First-principles data

1. BiSb3O8 (C2, No. 5): DFT-r2SCAN highest zone-centre vibration of the computed cell 788.3 cm⁻¹, energy of mixing from BiO2 and SbO2 in the C2/c structure -114.9 meV/atom
2. Cs4Br2IClF4 (Amm2, No. 38): DFT (LDA) highest zone-centre vibration of the computed cell 342.0 cm⁻¹
3. V2BiInO8 (I-4m2, No. 119): PET-MAD-S 1.6 (machine-learned potential) highest zone-centre vibration of the computed cell 906.0 cm⁻¹
4. TlIn3P2Bi2 (C2, No. 5): DFT-PBEsol highest zone-centre vibration of the computed cell 298.5 cm⁻¹, energy of mixing from In2PBi and Tl2PBi in the I-42d structure 2.21 meV/atom
5. MnCd2I2Cl4 (C2/m, No. 12): r2SCAN+rVV10 highest zone-centre vibration of the computed cell 225.7 cm⁻¹, largest spin moment on one atom 4.554 μB, energy of mixing from Cd2MnI6 and Cd2MnCl6 in the P-31m structure 8.701 meV/atom
6. TiZrZnMgN4 (P2/m, No. 10): DFT-r2SCAN highest zone-centre vibration of the computed cell 691.7 cm⁻¹
7. IrNaSe2 (R-3m, No. 166): DFT-HSE06 highest zone-centre vibration of the computed cell 227.9 cm⁻¹
8. Sc4Se5S (Fdd2, No. 43): DFT-PBEsol highest zone-centre vibration of the computed cell 302.7 cm⁻¹, energy of mixing from Sc2S3 and Sc2Se3 in the Fddd structure 2.271 meV/atom, hole mass (harmonic mean over directions) 0.309 m_e
9. Zn3BeAt8 (C2, No. 5): HSE06+D3 highest zone-centre vibration of the computed cell 407.0 cm⁻¹, energy of mixing from BeAt2 and ZnAt2 in the Ibam structure 3.872 meV/atom
10. Hg2SnGeAs2P2 (C2): DFT (LDA) highest zone-centre vibration of the computed cell 336.7 cm⁻¹, energy of mixing from Hg2SnGeP4 and Hg2SnGeAs4 in the I-4 structure 4.830 meV/atom
11. Zn2Rb3KSe4 (Cm, No. 8): DFT-r2SCAN highest zone-centre vibration of the computed cell 218.3 cm⁻¹, energy of mixing from K2ZnSe2 and Rb2ZnSe2 in the Ibam structure 2.836 meV/atom
12. GaInSTe (P3m1, No. 156): PET-OMat-S+D3(BJ) (machine-learned potential) highest zone-centre vibration of the computed cell 263.1 cm⁻¹
13. K2PdPt2Te4 (Fmmm): DFT-PBEsol highest zone-centre vibration of the computed cell 214.3 cm⁻¹
14. AlIn3AsP3 (Pmm2, No. 25): HISS highest zone-centre vibration of the computed cell 416.8 cm⁻¹, energy of mixing from In3AlP4 and In3AlAs4 in the Pmm2 structure 4.339 meV/atom
15. Al2CuS3Br (Cm, No. 8): DFT-r2SCAN highest zone-centre vibration of the computed cell 461.5 cm⁻¹
16. Cd3HgTe4 (Pmm2, No. 25): DFT-PBEsol highest zone-centre vibration of the computed cell 153.3 cm⁻¹
17. BiLa2O3 (C2/m, No. 12): MACE-MPA-0 (machine-learned potential) (remark: doubtful) highest zone-centre vibration of the computed cell 513.2 cm⁻¹
18. In4Co (Ccce, No. 68), in the CoSn4 lattice: MACE-MPA-0 (machine-learned potential) highest zone-centre vibration of the computed cell 188.0 cm⁻¹
19. In2SiSTe2 (Fmm2, No. 42): PET-OMAD-S (machine-learned potential) (remark: doubtful) highest zone-centre vibration of the computed cell 363.7 cm⁻¹
20. GaBN2 (Pmc2_1, No. 26): DFT-PBEsol highest zone-centre vibration of the computed cell 999.2 cm⁻¹, energy of mixing from GaN and BN in the P63mc structure 229.3 meV/atom
21. InAlCdS4 (I-4, No. 82): DFT-HSE06 highest zone-centre vibration of the computed cell 444.2 cm⁻¹, energy of mixing from CdIn2S4 and CdAl2S4 in the I4/m structure 3.824 meV/atom
22. Pt2Cs4S2TeSe (Cm, No. 8): DFT-HSE06 highest zone-centre vibration of the computed cell 310.3 cm⁻¹, energy of mixing from Cs2PtSSe and Cs2PtSTe in the Imm2 structure 4.219 meV/atom
23. ScGe2SbS5 (Cm): PET-OMat-S (machine-learned potential) highest zone-centre vibration of the computed cell 293.4 cm⁻¹
24. MgRbAsBr3Cl3 (P1, No. 1): DFT-HSE06 highest zone-centre vibration of the computed cell 300.8 cm⁻¹, energy of mixing from RbMgAsCl6 and RbMgAsBr6 in the P312 structure 0.051 meV/atom